Simulation summary

HSE06-D3(BJ)//r2SCAN+rVV10 predicts that the reaction WF6 → WF5* + F* at a full inhibitor layer of bis(dimethylamino)dimethylsilane (bound by SiMe2(NMe2)2 + H* → SiC4H12N* + C2H7N; 2.1 per nm²) on amorphous SiO2 with 4.1 OH per nm² (1.45 nm² cell) (remark: not checked against measurements; a product has no bond to the surface, and might desorb; a surface atom is drawn up, over an unknown barrier; one patch of a glass that a learned potential made; the slab has a lower form) has an energy of the adsorbed products relative to the separated reactants of -0.71 eV.
r2SCAN+rVV10 predicts that HfO2:Mg (Pca2₁, 3.12% cation-site substitution, 1.56% of O sites vacant for charge balance) ((001) film, in-plane biaxial strain -1%, a single quasi-random Hf31MgO63 configuration) has a V per cation of 32.65 Å³, an average anion off-centering along the polar direction, relative to the fluorite sites of 0.282 Å and a σin-plane, mean (+ tensile, − compressive) of -4.9 GPa.
r2SCAN+rVV10 gives one W atom on defect-free freestanding single-layer 1T-HfSe2 (remark: not checked against measurements) an activation energy for penetration of the sheet from the site where it lands of 1.67 eV.
LDA on r2SCAN+rVV10 geometries gives a free-standing ZrO2 slab (parent phase: polar orthorhombic Pca21, orientation: (001), cation layers: 6) (c as the polar axis, (1×2) cell, adsorbates: 2 OH⁻ (positive face) and 2 H⁺ (negative face), defects per 53 Å² cell: 1 Sr_Zr and 1 V_O, dopant site: outermost cation layer at the negative polar face) (remark: not checked against measurements; sensitive to the arrangement of H) a change in E_vac(positive polar face) − E_vac(negative polar face) due to doping of -0.75 eV.
r2SCAN+rVV10 predicts that Ca adatom on free-standing 1H-MoS2 monolayer with a MoS_3 vacancy cut from the upper face, one Mo removed with three of its S neighbours (remark: this method missed its lab check) has an adsorption energy at the most stable site, relative to the isolated atom (positive = bound) of 4.38 eV, an ETS (through-sheet penetration, free atom = 0) of -3.07 eV, an energy relative to bulk Ca at its deepest site of -2.15 eV, an energy relative to bulk Ca at the transition state for passing through of -0.83 eV, an energy at the most stable site relative to an adatom on the pristine sheet of -2.62 eV and a saddle-point energy for permeation through the sheet, relative to an adatom on the pristine sheet of -1.31 eV.
r2SCAN + one-dimensional multiphonon theory with HSE06 coupling predicts that the V_O-F_O complex in monoclinic HfO2 [P21/c] (4-fold Hf-coordinated O site (mean distance 2.20 Å) and 3-fold Hf-coordinated O site (mean distance 2.08 Å), total magnetic moment 0 μB for q = +1 and 1 μB for q = 0) (remark: from an extrapolated curve; near or past the s-wave limit, so it only shows fast capture; such values missed their lab check badly, and real capture can be far faster) has a σn(T = 300 K) for direct multiphonon capture of an electron at a defect of charge +1 of 9.1e-14 cm².
HSE06-D3(BJ)//r2SCAN+rVV10 gives the etch step (*Ge)(*GeH)(*Si)Si(OH) + HBr(g) → (*Ge)(*GeH)(*Si)SiBr + H2O(g) (HBr replacing OH) on Si0.5Ge0.5(100) fully covered by OH–Si–Ge–H dimers, with the adsorbates on alternating sides of the row (initial coordination shell of Si: O at 1.66 Å, Si at 2.36 Å, two Ge at 2.40 and 2.47 Å, rupture of the 1.66 Å bond, supercell area 1.22 nm²) (remark: its k-points omit Γ, so the gap may be too wide; one random arrangement of the alloy) a slab LUMO energy vs. vacuum after reaction, with any gas-phase product removed of -3.29 eV.
HSE06 on r2SCAN+rVV10 geometries gives antipolar orthorhombic ZrO2 (space group Pbca) with substitutional aluminum at 6.25% of cation sites, charge-compensating vacancies at 1.56% of O sites and uncompensated vacancies at another 3.12% of O sites (relaxed lattice parameters and positions (zero stress), one Zr30Al2O61 SQS, no configurational averaging) (remark: not checked against measurements) an energy relative to the polar orthorhombic Pca2_1 phase of 23.9 meV per formula unit.
rev-vdW-DF2//r2SCAN+rVV10 gives the reaction Cl* + H* → HCl(g) (recombinative desorption) with one atom from each of two neighbouring top atoms that aren't dimerised (SiH-Cl and SiH-H) on 2×1-reconstructed Si(001), otherwise H-terminated (2.36 nm² supercell) (remark: not checked against measurements) a reaction energy to the separated products of 0.89 eV, a reaction energy ΔE before by-product desorption, products adsorbed of 0.77 eV and an energy required to desorb the gaseous product of 0.12 eV.
LAK on r2SCAN geometries gives an O atom (bonded to 2 In, 1 Ga and 1 Zn; 2.89 Å from the defect) at interstitial H (charge -1; as H on metal; nearest metals Ga at 1.8 Å, In at 1.9 Å, Ga at 2.7 Å, Zn at 3.0 Å and In at 3.1 Å) in amorphous form of InGaZnO4 (remark: such values missed their lab check; a learned potential made the glass; usually not the lowest form at this charge) a nuclear quadrupole coupling constant C_Q of ¹⁷O of 3.27 MHz.
DFT-r2SCAN predicts that V_O in rutile SnO2 [P42/mnm] (q = +2) has a 3-atom average of the Sn net atomic charge (Bader) at 2.3 Å from the defect center of 2.48 e, an O Bader charge (one atom, 2.5 Å from the defect center) of -1.25 e, a 6-atom average of the O net atomic charge (Bader) at 2.8 Å from the defect center of -1.26 e, a 2-atom average of the O net atomic charge (Bader) at 2.9 Å from the defect center of -1.27 e, a 2-atom average of the O net atomic charge (Bader) at 3.2 Å from the defect center of -1.26 e and a 2-atom average of the O net atomic charge (Bader) at 3.5 Å from the defect center of -1.28 e.
rev-vdW-DF2 gives the reaction Ru(C2H5)Cp(CO)2* → Ru(CH3CH)Cp(CO)2* + H* on Ru(0001) precovered with 7.5 H per nm² (supercell area of 1.59 nm²) (remark: this method missed its lab check on clean surfaces' barriers) an activation energy from the adsorbed reactant of 0.27 eV, a saddle-point energy with respect to the gaseous reactant of -2.33 eV and a difference in gas-referenced transition-state energy between the covered and clean surfaces (covered − clean) of 0.20 eV.
r2SCAN+rVV10 + harmonic transition-state theory on rescaled rev-vdW-DF2 geometries and vibrations gives outward diffusion of H at the stepped Mo(321) surface (the most weakly bound atom of an adsorbed layer of 14.4 H atoms/nm² (8 per cell), with the others left on the surface, from its most stable site up to 2.15 Å deep to that on the surface, no tunneling) (remark: not checked against measurements; almost no barrier, so only a formal rate) a decadic logarithm of the 200 °C rate coefficient in s⁻¹ of 13.0, a decadic logarithm of the 300 °C rate coefficient in s⁻¹ of 13.1 and a decadic logarithm of the 400 °C rate coefficient in s⁻¹ of 13.1.
r2SCAN+rVV10//rev-vdW-DF2 predicts that the splitting of adsorbed Ta(NH3)F2 into adsorbed Ta(NH2)F2 and one hydrogen adatom on the nitrogen-terminated (10-11) plane of epsilon-phase TaN (remark: the same calculation in rev-vdW-DF2 missed its lab check) has an activation energy from the adsorbed reactant of 0.70 eV.
r2SCAN ΔSCF on r2SCAN+rVV10 geometries gives a surface N atom (bonded to 5 Ti, and to Ga of the adsorbate; 0.1 Å above the adsorbate-free surface's top heavy atom) beside intact adsorbed GaEt3 on bare TiN(100) (coverage 0.86 per nm²) (remark: its lab check passed, but had no case like this) a N 1s binding energy (referenced to the Fermi level, calibrated to one measured line) of 397.18 eV, a N 1s BE shift from the substrate signal of -0.04 eV, an initial-state component of the N 1s binding energy shift with respect to the substrate line of 0.00 eV and a N 1s XPS shift due to final-state effects, measured from the substrate's own peak of -0.04 eV.
transition-state theory on rev-vdW-DF2//r2SCAN+rVV10 predicts that the reaction O-H* + Ru(acac)2(CO)2 → O-Ru(acac)(CO)2* + Hacac (Ru(acac)2(CO)2 = bis(acetylacetonato)dicarbonylruthenium) on a-Ta2O5 (4.7 OH/nm²) (1.27 nm² surface unit cell, gas-phase pressure of 10 Pa) (remark: this method missed its lab check on sticking probabilities; crowded by its periodic images; one patch of a glass that a learned potential made; the saddle may be that of another motion; the slab has a lower form) has an Arrhenius activation energy for reaction from the adsorbed state (250 °C) of 1.39 eV, a log10 of the rate constant from the adsorbed state in s⁻¹ at 250 °C of 0.1, a log kb (base 10, backward reaction, s⁻¹) at 250 °C of 11.4 and a log10 of the reaction probability at 250 °C of -7.8.
RPBE on r2SCAN+rVV10 geometries gives single Ta atom on unsupported 1H-phase MoSe2 monolayer with one substitutional O at an upper-face Se site (remark: the same calculation in r2SCAN+rVV10 missed its lab check; the atom pulls one of the sheet's from its place) an ETS (through-sheet penetration, free atom = 0) of -2.91 eV and a saddle-point energy for permeation through the sheet, relative to an adatom on the pristine sheet of -1.20 eV.
HSE06 on r2SCAN geometries predicts that an O atom (bonded to 1 In and 3 Zn at 1.96 to 2.22 Å) in amorphous In-Ga-Zn oxide (In:Ga:Zn = 1:1:2) (defect-free, quenched sample 1) (remark: such values missed their lab check; a learned potential made the glass) has a nuclear quadrupole coupling constant C_Q of ¹⁷O of -2.22 MHz.
rev-vdW-DF2 predicts that adsorbed Si2 on Ni/Si-terminated NiSi(111) (remark: an adsorbate's atoms are at most weakly bonded to each other) has a sum of net atomic Bader charges over the adsorbate of 0.17 e, a work-function difference between the surface with and without the adsorbate, one adsorbate per 1.16 nm² of 0.03 eV and a maximum harmonic vibrational wavenumber of the adsorbate of 286 cm^-1.
PBEsol + Boltzmann transport with a constant mean free path predicts that YNi12B6 [R-3m] (r2SCAN structure) (remark: the same calculation in r2SCAN missed its lab check) has a nH(295 K) from the magnitude of the mean Hall coefficient of 20.3 ×10²² cm⁻³ and a μ_Hall/ℓ (T = 295 K, MFP ℓ in nm) of 0.225 cm²/(V s).
DFT-HSE06 gives N on O's site in amorphous Ga-Zn oxide (Ga:Zn = 1:1) (at an O site originally bonded to Ga at 1.89 Å, Zn at 1.94 Å, Zn at 1.97 Å, Zn at 2.05 Å) (remark: a learned potential made the glass; not checked against measurements, and a related check on crystals missed; a single hole may be bound too weakly; one site in one model) a donor ionization energy (+/0) of 1.39 eV, a (0/−) CTL below the CBM of 1.66 eV, a (+/0) CTL above the VBM of 1.53 eV and an acceptor ionization energy (0/−) of 1.26 eV.
r2SCAN+rVV10 gives Mg-Ta co-doped wurtzite AlN with 25% Mg and 12.5% Ta on the cation sites ((0001) layer biaxially strained by 0%, one quasi-random Al30Mg12Ta6N48 structure, one polar domain) (remark: this method missed its lab check) a piezoelectric modulus d33,f of a laterally clamped film along the surface normal of 8.82 pm/V.
detailed balance with unit sticking on RPBE//rev-vdW-DF2 predicts that the Si-terminated TiSi(210) slab with SiHI3 adsorbed (bulk axes b < c < a) (remark: the same calculation in rev-vdW-DF2 missed its lab check on binding energies; an adsorbate has partly split; some starts fell apart, so it may be short-lived) has a log10(k_des/s⁻¹) at 200 °C of 12.3, a log10(k_des/s⁻¹) at 300 °C of 13.1 and a log10(k_des/s⁻¹) at 400 °C of 13.6.
harmonic transition-state theory on optB88-vdW//rev-vdW-DF2 gives the reaction CCHCHCHCHC* → CHCHCHC* + CHC* on Ru/Si-terminated CsCl-type RuSi(110) (remark: the same calculation in rev-vdW-DF2 missed its lab check on barriers) a log10 of the forward rate constant in s⁻¹ at 200 °C of 0.2, a log10 of the forward rate constant in s⁻¹ at 300 °C of 2.5, a log10 of the forward rate constant in s⁻¹ at 400 °C of 4.1 and a log10 of the site-normalized backward rate constant in s⁻¹ at unit coverages, 300 °C of 9.0.
ωB97X-D3(BJ) gives gaseous BClI2 (name: chlorodiiodoborane) an energy of zero-point vibrations of 0.164 eV.
PBE0-D3(BJ) gives the gas-phase reaction MoO2F2 + H2 → MoO2HF + HF (remark: not checked against measurements) a ΔH_298K for the reaction of 113.4 kJ/mol and a reaction entropy change at 298 K, 1 bar of 30 J/(mol K).
harmonic transition-state theory on rev-vdW-DF2 gives AlF* + H* → Al* + HF* on the Ir(111) surface (remark: this method missed its lab check on barriers; a lower minimum lies just before the saddle; no saddle was found on the path) a log10 of the forward rate constant in s⁻¹ at 200 °C, per site at unit coverages of -11.8, a log10 of the forward rate constant in s⁻¹ at 300 °C, per site at unit coverages of -7.1 and a log10 of the forward rate constant in s⁻¹ at 400 °C, per site at unit coverages of -3.8.
PBEsol (partly with r2SCAN force constants) + T-matrix and Boltzmann transport predicts that Sb_Ga in alpha-Ga2O3 [R-3c] (isotropic average, with 1e20 neutral defects per cm³) (remark: the same calculation in r2SCAN missed its lab check) has a relative lowering of the 300 K lattice thermal conductivity of 15 % and a 1/κ_defective − 1/κ_pristine at 300 K of 11 m K/kW.
CCSD(T)//ωB97X-D3(BJ) predicts that the gas-phase ligand exchange HfF4 + Zn(C2H5)2 → Hf(C2H5)F3 + Zn(C2H5)F (remark: not checked against measurements) has a 298 K reaction enthalpy of 106.2 kJ/mol.
B2GP-PLYP-D3(BJ)//ωB97X-D3(BJ) gives dissociative electron capture by gaseous SnBrI3 to give SnI3⁻ and atomic bromine (remark: not checked against measurements) a minimum energy thermochemically required for the reaction at 0 K of -1.03 eV.
ωB97M-V/SMD//B3LYP-D4 gives the first intermediate in the aqueous cleavage of the Si-Si bond of Si(SiH3)(OH)F-SiH3 (a cluster model of silicon) by HF (3 further explicit waters, etchant at 1 mol/L, associative path; at this point: adduct) a Si–Si(leaving group) Wiberg bond index of 0.91, a charge of the central Si in Knizia's intrinsic atomic orbital scheme of 1.18 e and a leaving Si atom charge (IAO) of 0.30 e.
HSE06 on r2SCAN geometries gives an O atom (bonded to 2 In and 1 Ga; 3.21 Å from the defect) at an O vacancy holding one H (charge +1; as H on metal; the missing O was bonded to 3 In and 1 Zn; nearest metals Zn at 2.0 Å, In at 2.2 Å, In at 2.5 Å, In at 2.5 Å and In at 3.6 Å) in amorphous In-Ga-Zn oxide (In:Ga:Zn = 3:1:2) (remark: such values missed their lab check; a learned potential made the glass) a nuclear quadrupole coupling constant C_Q of ¹⁷O of 5.62 MHz.